First-principles data

Formula  Symmetry  Method  Result
Zr₈C₃O₂  No. 12  r²SCAN  ⟨V_Bader⟩(Zr) 16.9 Å3; ⟨V_Bader⟩(C) 14.2 Å3; ⟨V_Bader⟩(O) 11.4 Å3
Sr3Pt2Sb3  Cmcm  r2SCAN+rVV10  ⟨V_Bader⟩(Sr) 19.5 Å3; ⟨V_Bader⟩(Pt) 28.9 Å3; ⟨V_Bader⟩(Sb) 31.7 Å3
LaCuF₆  No. 166  r²SCAN  ⟨V_Bader⟩(La) 17.3 Å3; ⟨V_Bader⟩(Cu) 6.9 Å3; ⟨V_Bader⟩(F) 11.9 Å3
WNi5Cu2  I4/mmm  r²SCAN  ⟨V_Bader⟩(W) 13.1 Å3; ⟨V_Bader⟩(Ni) 11.0 Å3; ⟨V_Bader⟩(Cu) 11.2 Å3